{"compound": "the gas-phase oxidative addition IrCp(CO) + SiH4 → IrH(SiH3)Cp(CO)", "method": "PBE0-D3(BJ)//ωB97X-D3(BJ)", "remark": "the same calculation in ωB97M-V missed its lab check on activation energies; part of the path wasn't followed, so the barrier may be higher; strong spin-orbit coupling is left out", "transition-state enthalpy at 298 K (relative to the separated reactants, triplet path) [kJ/mol]": -10.9}
{"compound": "restructured bare (0001)-oriented beta-Si3N4 surface after exchanging 5.3 × 10¹⁴ N atoms/cm² for 3 F apiece", "system": "1.50 nm² slab cell", "method": "r2SCAN+rVV10", "remark": "a rebuilt layer, which a real surface needn't reach; from a provisional projection", "mean ICOHP of the intact Si–N back bonds before modification, for surface Si bonded to 1 F of the added atoms [eV]": -7.99, "ICOHP_avg,after of retained Si–N back bonds for surface Si coordinated by 1 added F [eV]": -8.32}
{"compound": "2H-WSe2 (P63/mmc) with As on 1.56% of the Se sites (5.0×10²⁰ cm⁻³)", "system": "bulk layered crystal, periodic array of neutral dopants, at the undoped r2SCAN+rVV10 lattice, no spin-orbit coupling", "method": "LAK on r2SCAN+rVV10 geometries", "remark": "not checked against measurements", "ratio of doped to pristine band group velocity at the Fermi level, with supercell folding corrected for": 0.95, "Bloch spectral weight of the unfolded band at the Fermi level EF [%]": 80, "As-derived fraction of the band at the Fermi level EF [%]": 3.1, "fraction of the band on the replaced host atom prior to doping, at the Fermi surface [%]": 0.4}
{"compound": "free-standing Hf0.5Zr0.5O2 slab (parent phase: polar orthorhombic Pca21, orientation: (011), cation layers: 8)", "system": "polar axis c, Hf and Zr in alternate planes, with 2 × (F⁻ added on the positive face and O replaced by F on the negative face) per 37 Å² cell, faces named by its polarization as cut", "method": "HSE06 on r2SCAN+rVV10 geometries", "remark": "not checked against measurements", "energy of the uncleaved crystal above the bulk monoclinic phase (space group P21/c) [meV per cation]": 66.5}
{"compound": "uncovered (110) surface of TiO2 in the rutile structure", "system": "reaction Ti* + CF3COOH(g) → Ti(CF3COO)* + H* (on O) at a top Ti atom (originally bonded to 5 O), 1.15 nm² slab cell", "method": "r2SCAN+rVV10", "remark": "not checked against measurements; sensitive to the slab's thickness", "reaction energy of the ligand's uptake [eV]": -2.30}
{"compound": "SiMe3Cl adsorbed on fluorinated rutile SnO2(110), with 4.7 terminal F and 4.7 bridging F per nm²", "system": "molecularly adsorbed at 0.78 per nm²", "method": "ωB97M-V//r2SCAN+rVV10", "remark": "not checked against measurements; depends on the slab's thickness", "adsorption energy (negative if bound) [eV]": -0.51}
{"compound": "Ti-doped m-Hf0.5Zr0.5O2 (P21/c), 6.25 cat% Ti", "system": "Hf15Zr15Ti2O64 SQS supercell, one configuration, matched to the polar phase's (001) plane at 0% biaxial strain, own lowest-energy orientation", "method": "r2SCAN+rVV10", "remark": "not checked against measurements", "⟨ε^S⟩, static relative permittivity": 19.8, "static εzz at fixed strain, z along the film normal, the long axis along z and the twofold axis normal to z": 16.3, "one third of the trace of the optical dielectric tensor": 4.89, "lowest principal clamped static permittivity ε^S": 15.8, "intermediate principal static dielectric constant (strain-clamped)": 21.5, "largest principal low-frequency dielectric constant, clamped (fixed strain)": 22.3}
{"compound": "non-crystalline In-Ga oxide of metal composition In:Ga = 1:1", "system": "O atom (neighbours Ga at 1.87 Å (which has 4 O), In at 2.04 Å (4 O), In at 2.20 Å (4 O); 2.53 Å from the defect) at an O vacancy (charge 0; the missing O was bonded to 3 In; nearest metals In at 1.8 Å, In at 2.0 Å, In at 2.0 Å, Ga at 3.2 Å and In at 3.6 Å)", "method": "HSE06 on r2SCAN geometries", "remark": "such values missed their lab check; a learned potential made the glass", "¹⁷O NMR quadrupolar coupling parameter C_Q [MHz]": 6.12, "electric field gradient asymmetry parameter": 0.14}
{"compound": "beta-Ga2O3", "space_group": "C2/m", "system": "Ag at an interstitial site (Ag_i)", "method": "HSE06", "remark": "a lower state may be missing; this method missed its lab check on levels", "spectral width of the emission at T = 300 K (e⁻ capture, initial q = +2) [eV]": 0.63}
{"compound": "structural model 2 of SiO2 on (001)-oriented Si", "system": "Si atom (bonded to 1 H at 1.55 Å, 1 O at 1.73 Å and 3 Si at 2.40 to 2.52 Å; bonded to the added H; 2.0 Å into the Si from the interface) at interstitial H (charge -1; 2.5 Å into the Si from the interface) in a stack", "method": "HSE06 ΔSCF", "remark": "atoms' shifts narrowly missed their lab check; one small model of the interface; the frozen core made Si's shifts 12% too large in test molecules", "Si 2p XPS chemical shift from the mean binding energy inside the defect-free silicon [eV]": 0.35}
{"compound": "α-quartz SiO2", "space_group": "P3221", "system": "H–O complex (H_i–O_i), ground-state configuration in each charge state", "method": "DD-r2SCAN", "remark": "not checked against measurements", "lowest eigenvalue of the elastic dipole tensor in charge state -1, with the Fermi level at the VBM (positive for lattice expansion) [eV]": 1.2, "intermediate principal double-force moment of the defect (elastic dipole, positive = expansive), charge -1, Fermi level at the top of the valence band [eV]": 6.1, "P_max(q = -1, EF = E_VBM), largest eigenvalue of the elastic dipole tensor (positive = expansion) [eV]": 7.8}
{"compound": "surface reaction cyclo[C(CH2CH3)(SiH)CHCHCHCH](ads) → cyclo[C(CH2CH3)(Si)CHCHCHCH](ads) + H(ads) on IrSi(011) (Si termination, b < a < c setting)", "method": "RPBE//rev-vdW-DF2", "remark": "not checked against measurements", "reaction energy at infinite separation of the adsorbed species [eV]": -0.02}
{"compound": "unimolecular decomposition of CF3CH2OH(g) to OCH2CF3(g) and H(g)", "system": "parent molecule: 2,2,2-trifluoroethanol", "method": "r2SCAN-D4//ωB97X-D3(BJ)", "remark": "not checked against measurements", "bond dissociation energy (BDE) at 0 K [eV]": 4.27}
{"compound": "bare ruthenium(0001)", "system": "reaction MoO2Cl2 → MoOCl2* + O* at a full inhibitor layer of butanethiol (bound by BuSH → C4H9S* + ½ H2; 5.7 per nm²), less one molecule per cell,, 1.57 nm² supercell, gas pressure 10 Pa", "method": "transition-state theory on r2SCAN+rVV10", "remark": "not checked against measurements; from a constrained structure, not a true saddle; the adsorbed precursor is ionized, so this holds only at about one per cell; the inhibitors move aside, over an unknown barrier; the top may be a constrained point on the way into the layer; with estimated vibrations", "log10 A (s⁻¹), reaction from the adsorbed state, 400 °C": 12.2, "log10 of the surface reaction rate constant relative to the adsorbed state, k in s⁻¹, T = 400 °C": 6.8}
{"compound": "Cl-loss channel forming Rh(NH2)⁻ in DEA to gaseous RhCl(NH2)", "method": "r2SCAN-D4//ωB97X-D3(BJ)", "remark": "not checked against measurements; a ground state's spin is unsure", "thermochemical threshold Eth(0 K) [eV]": 2.73}
{"compound": "interstitial O in a stack of amorphous Al2O3 between Mo(110) electrodes", "system": "3.3 Å inside the electrode from interface 1, 8.9×10¹³ per cm²", "method": "HSE06", "remark": "one site in one model; only its sign was checked against measurements", "electron barrier shift (positive for an increase in effective work function) [eV]": -0.06}
{"compound": "B2 LuMg", "space_group": "Pm-3m", "method": "r2SCAN + Boltzmann transport with electron-phonon scattering", "remark": "this method missed its lab check", "intrinsic (phonon-limited) resistivity ρ at 295 K [μΩ cm]": 19.1, "carrier mean free path of the electrons at 295 K, as the ρλ product over the electron-phonon resistivity [nm]": 5.72}
{"compound": "coincidence interface of Rh(111) with Ti-terminated TiN(111)", "system": "lattices matched 16:13 by surface cells, in-plane rotation 13.9°, TiN lattice strained to fit by -0.4% and -0.4%", "method": "r²SCAN", "remark": "an idealized interface", "lowest formation energy of an interfacial Rh vacancy (against bulk Rh) [eV]": 1.38, "lowest formation energy of an interfacial Rh interstitial (against bulk Rh) [eV]": 4.69}
{"compound": "gas-phase reaction TeCl(OH) → TeCl + OH", "method": "PBE0-D3(BJ)", "remark": "not checked against measurements; spin-orbit coupling is treated only roughly", "reaction enthalpy for bond cleavage at 298 K [kJ mol⁻¹]": 259.2, "reaction entropy ΔSr (298 K, 1 bar) [J/(mol K)]": 128}
{"compound": "2×2 Ga adatom structure of clean GaN(000-1)", "system": "reaction GaCl(g) → GaCl* (adsorption of a growth species), in-plane supercell area 1.05 nm²", "method": "RPBE//r2SCAN+rVV10", "remark": "not checked against measurements; a bond of the slab itself opens; includes a rearrangement of the surface", "adsorption energy E_ads (negative if bound) [eV]": -1.52}
{"compound": "gas-phase reaction Zr(N(CH3)2)4 + cyclo[CH2SiH2CH2SiH2] → Zr(CH2SiH2CH2SiH2N(CH3)2)(N(CH3)2)3", "system": "second reactant: a molecular model of a carbosilane ring of two Si; surface modeled: a low-k organosilicate", "method": "transition-state theory with Eckart tunneling on PBE0-D3(BJ)//ωB97X-D3(BJ)", "remark": "not checked against measurements; another of the model's groups binds in the highest saddle, which may lie too low", "base-10 logarithm of the limiting high-pressure rate constant k∞ in cm³ molecule⁻¹ s⁻¹ at 100 °C": -21.5, "base-10 logarithm of the limiting high-pressure rate constant k∞ in cm³ molecule⁻¹ s⁻¹ at 200 °C": -20.5, "base-10 logarithm of the limiting high-pressure rate constant k∞ in cm³ molecule⁻¹ s⁻¹ at 300 °C": -19.8, "base-10 logarithm of the limiting high-pressure rate constant k∞ in cm³ molecule⁻¹ s⁻¹ at 400 °C": -19.2}
{"compound": "Al on the Si site at the (110) twin boundary in MnP-type NiSi", "system": "solute at the most compressed Si site of the GB, 1 atom per 0.68 nm²", "method": "r²SCAN", "remark": "not checked against measurements", "segregation energy from substitutional solution in the NiSi bulk (negative when the solute is bound) [eV]": -0.33}
{"compound": "bare Si(100), with buckled dimers (p(2×2)) versus amorphous HfO2 with 6.7 OH per nm²", "system": "initial uptake of (tert-butyl)phosphine with no inhibitor, precursor at 10 Pa", "method": "transition-state theory on rev-vdW-DF2//r2SCAN+rVV10 (no better than guessing on published processes)", "remark": "this method missed its lab check on sticking probabilities; first steps on ideal surfaces, not a film's selectivity; one patch of a glass that a learned potential made; the limits are for a further step that takes 1 s or no time; this approach missed its lab check on selectivity; uptake on bare Si may be too low", "lower bound on log10 of the uptake rate on bare silicon relative to HfO2 at 400 °C": 3.2, "lower bound on log10 of the uptake rate on bare silicon relative to HfO2 at 500 °C": 2.4, "lower bound on log10 of the uptake rate on bare silicon relative to HfO2 at 600 °C": 2.1, "upper bound on log10 of the ratio of the uptake rate on bare Si to that on HfO2 at 400 °C": 15.1, "upper bound on log10 of the ratio of the uptake rate on bare Si to that on HfO2 at 500 °C": 13.8, "upper bound on log10 of the ratio of the uptake rate on bare Si to that on HfO2 at 600 °C": 12.8}
{"compound": "the aqueous cleavage of the Si-Ge bond of SiH3-GeH3 (a cluster model of SiGe) by water", "system": "3 further explicit waters, in pure water, direct path with no adduct", "method": "r2SCAN-D4/SMD//B3LYP-D4", "remark": "this method missed its lab check; ωB97M-V's barriers for Ge and SiGe are far above those from measured etch rates", "ΔG‡ at 25 °C (maximum rise in G from the reactants or any prior minimum) [kJ mol⁻¹]": 96.5, "log10 of the reaction rate per bond in 1/s from the Eyring equation for pure water at 25 °C": -4.1}
{"compound": "one Ar atom on free-standing monolayer h-BN with a triangular nine-atom hole (six B and three N) whose 9 rim atoms each carry one H", "system": "at the saddle point for passage through the sheet", "method": "r2SCAN+rVV10", "highest harmonic wavenumber of the guest with the sheet frozen [cm^-1]": 129}
{"compound": "the gas-phase dissociative electron attachment e⁻ + GeI3 → GeI2 + I⁻", "method": "PBE0-D3(BJ)//ωB97X-D3(BJ)", "remark": "not checked against measurements", "thermochemical threshold Eth(0 K) [eV]": -1.76}
{"compound": "an adlayer of AlCl on Al/Sc-terminated Al3Sc(111)", "system": "1.16 nm² cell", "method": "rev-vdW-DF2", "remark": "not checked against measurements; lies above a mixture of thinner and denser layers in rev-vdW-DF2", "integral adsorption energy per adsorbate at 8.6 nm⁻² (negative if bound) [eV]": -1.97}
{"compound": "dissociation step *Al(CH2CHCH2)Cl → *AlCl + *CH2CHCH2 on the (110) facet of IrAl terminated by both Al and Ir", "method": "harmonic transition-state theory on r2SCAN+rVV10//rev-vdW-DF2", "remark": "the same calculation in rev-vdW-DF2 missed its lab check on barriers", "lg(k_fwd/s⁻¹) at 200 °C": 9.4, "lg(k_fwd/s⁻¹) at 300 °C": 10.0, "lg(k_fwd/s⁻¹) at 400 °C": 10.4, "base-10 logarithm of the per-site reverse rate constant in s⁻¹ at 300 °C and unit coverages": 5.8}
{"compound": "yttrium–bismuth neutral-atom pair in isolation", "system": "lowest state identified, spin-unrestricted SCF", "method": "scalar-relativistic PBE0", "remark": "unlike r2SCAN's", "net unpaired electron count at an internuclear distance of 0.4 Å": 4}
{"compound": "gas-phase dissociative ionization e⁻ + Rh(C5Me5)(CO)2 → Rh(CO)2⁺ + C5Me5 + 2 e⁻", "method": "PBE0-D3(BJ)//ωB97X-D3(BJ)", "remark": "not checked against measurements; a ground state's spin is unsure", "thermochemical threshold Eth(0 K) [eV]": 11.45}
{"compound": "CH3NCHCH* → CH3NCHC* + H* on Co/Si-terminated CoSi(100)", "method": "r2SCAN+rVV10//rev-vdW-DF2", "remark": "not checked against measurements; the slab's lower magnetic state isn't used", "reaction energy at infinite separation of the adsorbed species [eV]": -0.17}
{"compound": "Sn_2/α-Al2O3(0001) (clean surface)", "system": "lowest-energy geometry found, no chemical reaction with the support", "method": "HSE06+D3(BJ)//r2SCAN+rVV10", "remark": "the same calculation in r2SCAN+rVV10 missed its lab check", "cluster binding energy per atom vs. separated adatoms on the surface (positive = bound) [eV]": 0.56, "E_detach (one atom to an isolated adatom) [eV]": 1.12, "per-atom atomization energy of the supported cluster, to free atoms and the bare surface [eV]": 2.48}